DFT results

At the r2SCANh level, AgHg2InS4 (space group I-42m) (+3% uniaxial strain along [001]) shows a V/N of 25 Å3/atom.